Formula  Space group  System  Method  Remark  Result
Ba2BiNbO6  R3  neutral Ba vacancy (site 1 of 2), 30-atom cell  DFT (r2SCAN)  doubtful: the moment doesn't fit the electron count, so bands are partly filled on this k-mesh  total spin moment per cell 0.875 μ_B; highest spin magnetic moment among all atomic sites 0.097 μ_B
nickel aluminum germanide (NiAlGe)  F-43m  (110)-oriented surface, t_film = 9.9 Å  DFT-PBEsol  -  surface energy 1.53 J m-2